[GGA-PBEsol] cubic BaNbO3, Ca_Ba, substituted fraction x = 1/8 (remark: doubtful): density of states within about 0.4 eV of the Fermi level = 0.280 states/eV per atom
[v2-sregTM] trigonal TaNb3V2C3 (P3m1, No. 156), Vac_Ta⁰, periodic cell with 36 atoms: density of states within about 0.4 eV of the Fermi level = 0.592 states/eV per atom
[r2SCAN+rVV10] tetragonal ordered Hf0.5Ti0.5N(001) slab (I41/amd, No. 141), 4.4 Å thick film (remark: doubtful: it includes the strain energy of another functional's geometry): surface energy = 1.87 J/m2
[PET-OMat-S (machine-learned potential)] Sc4ZrN4 (I4/m), neutral Zr vacancy, 36-atom cell, from the pure elements: formation energy = 2.84 eV